Simulation summary

Within CHGNet 0.3.0 (machine-learned potential), La3Zn2 (I4/mmm) is found to have a volume of 28.9 Å³ per atom.
PtGeSb (P21/c) was studied in PBEsol, where its volume equals 20.2 Å³ per atom.
TiCo2NiSi2 (P21/m) was studied in MACE-MPA-0 (machine-learned potential), where its volume equals 12.0 Å³ per atom.
Within MACE-MPA-0 (machine-learned potential), Nb2RuAl3 (P63/mmc) is found to have a volume of 15.9 Å³ per atom.
Within PBEsol, Cs2K4I5Br (Amm2) is found to have a volume of 46.9 Å³ per atom.
Within r2SCAN, Cd3Hg2Se2Te3 (Cm) is found to have a volume of 32.8 Å³ per atom.
Within PBEsol, YMnSiN (P4/nmm) is found to have a volume of 13.6 Å³ per atom.
Within MACE-MPA-0 (machine-learned potential), MgRh2Bi4 (R-3m) is found to have a volume of 25.1 Å³ per atom.
Within GAM, ordered In0.5Ga0.5Se (P4/mmm) is found to have a volume of 26.2 Å³ per atom.
SrPdGa4 (Cmcm) was studied in HSE12s, where its volume equals 19.8 Å³ per atom.
SrCa5Ga4P8 (C2) was studied in r2SCAN, where its volume equals 22.8 Å³ per atom.
Y2Pd5Si2 (P4/mmm) was studied in PBEsol, where its volume equals 16.7 Å³ per atom.
GaB2N3 (Amm2) was studied in rev-vdW-DF2, where its volume equals 10.3 Å³ per atom.
ThPtAl (P-62m) was studied in PET-OMat-S (machine-learned potential), where its volume equals 21.6 Å³ per atom.
RhSbS3 (P21/m) was studied in r2SCAN+D3(BJ), where its volume equals 20.5 Å³ per atom.
Ta3TiRu4Ni4Pt4 (Immm) was studied in PBEsol, where its volume equals 13.7 Å³ per atom.
WTiO4 (P21212) was studied in PBEsol, where its volume equals 10.7 Å³ per atom.
Within r2SCAN+rVV10, CuZn2Al (Pmmn) (remark: doubtful: it relaxed to a cell whose proportions differ from the given one's by over 8%) is found to have a volume of 13.4 Å³ per atom.
ordered MoS1.2Se0.8 (Cm) was studied in PET-MAD-S 1.6+D3(BJ) (machine-learned potential), where its volume equals 18.9 Å³ per atom.
Within PET-OMat-S (machine-learned potential), Zr2CoGe (P21/m) is found to have a volume of 17.9 Å³ per atom.
BaPdIn (P213) was studied in PBEsol, where its volume equals 30.3 Å³ per atom.
Within PET-OMat-S (machine-learned potential), Sc6NiPt3Cu6 (P-6) is found to have a volume of 17.0 Å³ per atom.
Ca2Fe2Ge2N (C2/m) was studied in PBEsol, where its volume equals 15.9 Å³ per atom.
Within r2SCAN, CoCuSn3 (P63mc) is found to have a volume of 19.3 Å³ per atom.